r2SCAN meta-GGA run on ordered W0.5Mo0.5(021) (space group Cmmm) finished: surface energy = 3.7 J/m^2